First-principles data

a free-standing (100) film of 2 cation layers cut from polar orthorhombic (Pca21) HfO2, polar axis c, with 2 H2O taken up on each face per 25 Å² cell by LDA on r²SCAN+rVV10 geometries (remark: the same calculation in r2SCAN+rVV10 missed its lab check; rough, as the bare film leaves this phase) => E_ads per H2O on the clean slab (negative if exothermic) -1.707 eV
ditantalum nitride in P-31m, #162, W diffusing by the vacancy mechanism, on Ta's site, paired with a vacancy of Ta by DFT-r2SCAN (remark: not checked against measurements; activation energies built on it missed their lab check) => barrier to migration parallel to the (001) plane 3.73 eV, upper bound on the 3D migration barrier 4.29 eV, highest saddle-point energy for solute jumps, relative to the most stable solute–vacancy pair 3.73 eV